Task: estimate the transition-state theory on r²SCAN+rVV10 result for the reaction Hf(NEtMe)4 → C12H31HfN4* + H* (by C-H scission; Hf(NEtMe)4 = tetrakis(ethylmethylamido)hafnium) at a full inhibitor layer of butanethiol (bound by BuSH → C4H9* + S* + ½ H2; 2.7 per nm²), less one molecule per cell, on clean (110) facet of W (at a gas pressure of 10 Pa, in a 1.48 nm² simulation cell) (remark: not checked against measurements; with estimated vibrations).
Answer: Arrhenius activation energy for reaction from the adsorbed state (250 °C) 0.29 eV, log₁₀ of the Arrhenius prefactor for the surface reaction starting from the adsorbed state, in s⁻¹, at 250 °C 9.4, base-10 logarithm of the unimolecular rate constant from the adsorbed state in s⁻¹ at 250 °C 6.6 and log10 of the probability of reaction per gas-surface collision at 250 °C -2.7

Q: What does transition-state theory on HSE06-D3(BJ)//r²SCAN+rVV10 give for the reaction [C5H9N2]* + RuO4 → [C5H9N2]O2RuO2* at a full inhibitor layer of 1,3-dimethylimidazol-2-ylidene (bound by IMe + H* → C5H9N2*; 0.7 per nm²) on methylated amorphous SiO₂ with 2.8 × 10¹⁴ Si-CH₃/cm² and 1.4 × 10¹⁴ OH/cm² (SiOCH model) (at a gas pressure of 10 Pa, in a 1.45 nm² simulation cell) (remark: not checked against measurements; an unconfirmed saddle; one patch of a glass that a learned potential made; the slab may have a lower form; with estimated vibrations)?
A: The Arrhenius activation energy for reaction from the adsorbed state (250 °C) is 0.63 eV, the base-10 logarithm of the unimolecular rate constant from the adsorbed state in s⁻¹ at 250 °C is 5.9 and the log10(forward TOF / s⁻¹) at 250 °C, without the back reaction is -1.8.